* VSiO3 in C2/c, (001) surface, 9.9 Å film: HSE06 (remark: not the ground state) largest local spin magnetic moment μ<sub>spin</sub> 2.407 μ_B
* Ti<sub>2</sub>NiO<sub>5</sub> in Cmcm, (001) surface plane, 9.8 Å thick layer: HISS largest local spin magnetic moment μ<sub>spin</sub> 1.751 μ_B
* FeIr3 in Pm-3m: vdW-DF (remark: doubtful: the result may owe much to the strain of another method's geometry) largest local spin magnetic moment μ<sub>spin</sub> 2.224 μ_B
* NpO<sub>2</sub>F<sub>2</sub> in R-3m, atomically thin sheet, 2L: HSE12s largest local spin magnetic moment μ<sub>spin</sub> 1.142 μ_B
* BaCuMnSe3 in Cmcm, (110) surface, 3.8 Å film: HSE06 largest local spin magnetic moment μ<sub>spin</sub> 4.263 μ_B
* Fe2GeO5 in Cmcm, (001) surface, 14.2 Å film: r2SCAN+rVV10 largest local spin magnetic moment μ<sub>spin</sub> 4.001 μ_B
* SnFeLaSrO<sub>6</sub> in Pc: r²SCAN (remark: not the ground state) largest local spin magnetic moment μ<sub>spin</sub> 4.056 μ_B
* zircon-type CrEuO<sub>4</sub>, (110) surface plane, 7.7 Å thick layer: HISS largest local spin magnetic moment μ<sub>spin</sub> 5.967 μ_B
* CoC<sub>4</sub>N<sub>2</sub>H<sub>4</sub>Cl<sub>2</sub> in Cmmm, atomically thin sheet, 1-layer: HISS largest local spin magnetic moment μ<sub>spin</sub> 2.688 μ_B
* CuSr<sub>2</sub>P<sub>2</sub>O<sub>8</sub> in C2/m: HISS (remark: not the ground state) largest local spin magnetic moment μ<sub>spin</sub> 0.799 μ_B
* Rb4AuI2Cl in P2/m, S substituting for Cl, 1 in 4: revM11 (remark: doubtful: differences from other cells or methods may come from unequal k-meshes, smearings or other settings) largest local spin magnetic moment μ<sub>spin</sub> 0.525 μ_B
* VCa<sub>2</sub>O<sub>3</sub> in C2/m: optB88-vdW largest local spin magnetic moment μ<sub>spin</sub> 2.356 μ_B